First-principles data

Pd(111) (clean surface), ordered monolayer of the carboxylic acid C11H5F17O2 (R-COOH → RCOO* + ½ H2, R = 1H,1H,2H,2H-perfluorodecyl), coverage 3.05 molecules nm⁻², 1 per surface cell; rev-vdW-DF2 (remark: r2SCAN+rVV10's magnetism here may be an artefact); tail gauche bond count: 0 per cell; average number of bonds anchoring the adsorbate to the surface: 2 per molecule; average distance from the adsorbate's O to the surface Pd atoms it is bonded to: 2.09 Å
amorphous indium gallium zinc oxide with an atomic ratio of In:Ga:Zn = 2:1:1, In atom (bonded to 4 O and 1 H; to 6 O without the defect; 1.86 Å from the defect) at an O vacancy holding one H (charge -1; as H on metal; the missing O was bonded to 3 In and 1 Zn; nearest metals Zn at 1.7 Å, In at 1.9 Å, In at 2.0 Å, In at 2.4 Å and Ga at 3.7 Å); r²SCAN (remark: such values missed their lab check, which had only other elements; a learned potential made the glass; it may ionize in a larger cell; metals trap two of the electrons, and in HSE06 such forms are almost never as stable as charge +1); quadrupole coupling constant C_Q of ¹¹⁵In: 165 MHz; ηQ: 0.36
triniobium aluminide [Pm3̄n, #223], freestanding 0.45-nm-diameter nanowire oriented along the [111] direction, wire stoichiometry Al₂Nb₆, 8 atoms in the 1D unit cell, temperature 300 K, axial current flow; PBEsol on rescaled r2SCAN geometries (remark: not checked against measurements; partly reconstructed from the ideal cut; functionals differ widely on its moments); ballistic conductance for a Fermi level shift of -0.2 eV: 1.05 G₀; ballistic conductance for a Fermi level shift of -0.1 eV: 1.09 G₀; ballistic conductance for a Fermi level shift of +0.1 eV: 0.946 G₀; ballistic conductance for a Fermi level shift of +0.2 eV: 0.426 G₀
polar orthorhombic (Pca21) Hf₀.₂₅Zr₀.₇₅O₂ with Si on 6.25% of the cation sites, cell relaxed to zero stress, single Zr₂₃Hf₇Si₂O₆₄ SQS, lowest-energy polarization inversion path found with no imposed uniformity, 32 f.u.; r2SCAN+rVV10 (remark: a more distorted form of the stress-free polar phase is lower); volume per cation site (TS): 33.61 Å3; calculated energy band gap (at the transition state): 4.42 eV
Ni3Si [Pm-3m], Ru on Ni's site; r²SCAN (remark: not checked against measurements); dissolution energy of Ru with elemental bulk Ru and Ni as reference states: 0.83 eV
amorphous indium gallium zinc oxide with an atomic ratio of In:Ga:Zn = 1:3:2, Zn atom (neighbours O at 1.90, 1.95, 1.96 and 2.05 Å; nearest metal Ga at 2.79 Å; 2.31 Å from the defect) at an O vacancy (charge +2; the missing O was bonded to 1 In, 2 Ga and 1 Zn; nearest metals In at 2.1 Å, Zn at 2.3 Å, Ga at 2.4 Å, Ga at 2.4 Å and In at 2.8 Å); r2SCAN ΔSCF (remark: not checked against measurements; a learned potential made the glass; without the cell's charged background, about 0.2 eV higher per unit of positive charge); XPS chemical shift ΔEb of the Zn 2p level relative to its mean in the defect-free film: 0.02 eV
addition MoOCl₃(g) + N₂H₄(g) → Mo(NH₂NH)(OH)Cl₃(g); PBE0-D3(BJ)//ωB97X-D3(BJ) (remark: not checked against measurements); enthalpy of reaction at 298 K: -54.9 kJ/mol
a-In-Ga-O (cation ratio In:Ga = 1:2), O atom (bonded to 2 Ga; to 3 Ga without the defect; 2.77 Å from the defect) at an O vacancy with one H 3.4 Å away (charge +1; as H on metal; the missing O was bonded to 1 In and 3 Ga; the metals nearest to the vacant site are Ga at 1.8 Å, Ga at 2.0 Å, Ga at 2.2 Å, In at 2.7 Å and Ga at 3.3 Å); HSE06 on r2SCAN geometries (remark: such values missed their lab check; a learned potential made the glass); electric quadrupole coupling constant C_Q of the O-17 nucleus: 4.54 MHz
amorphous In-Ga-Zn oxide (In:Ga:Zn = 5:1:6), O atom (bonded to 1 Ga and 3 Zn; 3.80 Å from the defect) at an O vacancy (charge +2; the missing O was bonded to 2 In and 2 Zn; nearest metals Zn at 2.1 Å, In at 2.2 Å, In at 2.3 Å, Zn at 2.4 Å and Zn at 3.2 Å); r²SCAN (remark: not checked against measurements; a learned potential made the glass; without the cell's charged background, about 0.2 eV higher per unit of positive charge; with the core hole its sign may differ); initial-state chemical shift of the O 1s binding energy from its mean in the defect-free film: 0.62 eV; O 1s BE shift (initial state only, same atom, defective minus pristine): 0.08 eV
bilayer of GaSe-type In2SeTe (Se-In-In-Te from the bottom) in AbbA AbbA stacking, stacking listed bottom to top, anions in uppercase; LDA (remark: not checked against measurements); ΔE_stack w.r.t. AbbA BccB: 97.10 meV per unit cell; interlayer distance between facing atomic planes: 3.865 Å; potential step (top vacuum minus bottom vacuum): 543.6 mV
dissociation of adsorbed (CH₃)₂NNH₂ to adsorbed N(CH₃)₂ and NH₂ on the Ir(111) surface with NH preadsorbed at a coverage of 7.8 nm⁻², slab cell with a surface area of 1.03 nm²; RPBE//rev-vdW-DF2 (remark: the layer has a lower arrangement that the search missed); reaction barrier measured from the adsorbed reactant: 1.80 eV
α-quartz SiO2 [P3221], Ga on Si's site next to Mg on Si's site, charge 0, spin 1/2, about C1 symmetry, nucleus: Mg with 4 O at 1.83 to 2.27 Å, part of the defect, 2.13 Å from the atom with the most spin; HSE06 (remark: the isotropic part lacks core polarization); ²⁵Mg isotropic hyperfine coupling constant: 1.80 MHz; anisotropic ²⁵Mg hyperfine coupling constant b (A∥ = a + 2b): -0.25 MHz
amorphous indium gallium zinc oxide with an atomic ratio of In:Ga:Zn = 1:3:6, Zn atom (bonded to 4 O; to 5 O without the defect; 3.15 Å from the defect) at interstitial H (charge -1; as a hydroxyl; nearest metals Zn at 2.4 Å, Ga at 2.4 Å, Ga at 2.6 Å, Ga at 2.8 Å and Zn at 3.1 Å); r²SCAN (remark: such values missed their lab check; a learned potential made the glass; metals trap two of the electrons, and in HSE06 such forms are almost never as stable as charge +1); ⁶⁷Zn quadrupolar coupling constant C_Q: -18.6 MHz; ηQ: 0.56
product adduct in the gas-phase ligand-exchange reaction of IrCl₃ with AlI₃ to give IrCl₂I and AlClI₂, triplet spin state; ωB97X-D3(BJ); Ir–I Mayer bond order (longer extra bond linking the reactants): 0.41; length of the additional Cl-Al bond between the two reactants: 2.17 Å; Cl-Al Mayer bond order (extra bond between the reactants): 0.93; sum of Hirshfeld atomic charges Σq over the fragment from reactant 1: -0.36 e; α minus β electron population on the first reactant's atoms: 1.35
CH3C(CH3)NCCH2 adsorbed on Al/Cu-terminated η2-CuAl(001) (axes b < c < a); r2SCAN+rVV10//rev-vdW-DF2 (remark: the same calculation in rev-vdW-DF2 missed its lab check); E_form (ref. CH₄(g), NH₃(g), H₂(g)): 5.11 eV
amorphous Ga-Zn oxide (Ga:Zn = 1:1), O atom (of a hydroxyl; neighbours Ga at 1.98 Å (which has 5 O), Zn at 2.08 Å (5 O), Zn at 2.25 Å (5 O); H at 0.983 Å; 0.98 Å from the defect) at interstitial H (charge +1; as a hydroxyl; nearest metals Zn at 2.5 Å, Ga at 2.5 Å, Zn at 2.5 Å, Zn at 2.6 Å and Ga at 2.8 Å); r²SCAN (remark: such values missed their lab check; a learned potential made the glass; includes a lasting rearrangement of the glass); electric quadrupole coupling constant C_Q of the O-17 nucleus: -5.11 MHz; ηQ: 0.66
HBr on clean RuO₂(110), coverage 0.85 per nm², reacted: split into Br (on Ru) and H (on O), 1 Br-H bond opened; RPBE (remark: the slab's magnetism is unchecked); min. d(Br–Ru), adsorbate Br to surface Ru: 2.52 Å
a-In-Zn-O (cation ratio In:Zn = 1:3), In atom (bonded to 6 O; 3.46 Å from the defect) at interstitial H (charge -1; as H on metal; nearest metals Zn at 1.6 Å, Zn at 1.7 Å, Zn at 2.0 Å, Zn at 2.6 Å and Zn at 3.4 Å); LAK on r2SCAN geometries (remark: such values missed their lab check, which had only other elements; a learned potential made the glass; usually not the lowest form at this charge; the sign means little, as η is near 1); quadrupole coupling constant C_Q of ¹¹⁵In: 229 MHz
zinc-blende gallium arsenide [F4̄3m, #216], Mg-vacancy pair (Mg_Ga–Vac_As), charge +1, spin 1/2, about C3v symmetry, nucleus: Ga with 4 As at 2.46 to 2.48 Å, 3.82 Å from the atom with the most spin, mean of 6 alike; DD-PBE0 on HSE06 geometries (remark: this charge is never the stable one; not fully relaxed); spin-up minus spin-down electron count in the atom's Voronoi cell: 0.008 electrons
amorphous indium gallium zinc oxide with an atomic ratio of In:Ga:Zn = 2:3:1, O atom (bonded to 1 In, 2 Ga and 1 Zn at 1.88 to 2.13 Å), sample 5, generated by quenching, no defect introduced; LAK on r2SCAN geometries (remark: such values missed their lab check; a learned potential made the glass); electric quadrupole coupling constant C_Q of the O-17 nucleus: -2.06 MHz
dititanium nitride [P4₂/mnm, #136], Ar at an interstitial site, most stable position, Ar coordination: 6 Ti + 6 N; r²SCAN (remark: rough, from a coarse k-mesh); relaxation volume: 12.5 Å3
heavily doped InGaZnO₄ (R3m) in which 3.1×10²¹ germanium atoms per cm³ replace 25% of the zinc atoms, host crystal with unmixed Ga and Zn layers at its undoped r2SCAN lattice constants, regularly spaced neutral dopants on sites with mirror symmetry only, without spin-orbit effects; HSE06 on r2SCAN geometries (remark: not checked against measurements; the host is distorted throughout the cell); doped-to-undoped conduction band velocity ratio at the filling level for one electron per dopant, corrected for supercell band folding: 0.89; retained spectral weight (unfolded conduction band, at the level for 1 electron/dopant): 70 %; Ge character of the conduction band at the Fermi level corresponding to one electron per dopant: 4.9 %; percentage contribution of the replaced atom to the undoped conduction band, at the level it would fill to if each dopant gave one electron: 2.0 %
adsorbate-free Cu (111) facet, Al atom (bonded to 4 Cl) of intact adsorbed Al2Cl6, adsorbate coverage of 1.14 per nm²; r2SCAN ΔSCF on r2SCAN+rVV10 geometries (remark: its lab check passed, but had no case like this; partly dissociated, with a bond stretched by over 18%; its calibration, in a metal, may not carry over; at best metastable, as a reacted form is lower); binding energy of the Al 2p3/2 photoemission line (zero at the Fermi level, calibrated using one measured line): 75.40 eV
Ga-site vacancy close to the interface of SiO₂ on the polar GaN faces, 3.3 Å into GaN from interface 1, Ga-face (0001) GaN against SiO₂, site bonded to 4 N, EF at the GaN VBM, μ_Ga from α-Ga; HISS (remark: one site in one model; not converged with the cell's size; a hybrid's energy for a metal is a doubtful reference; not checked against measurements); E^f (q = -2): 11.11 eV; E^f (q = -3): 13.80 eV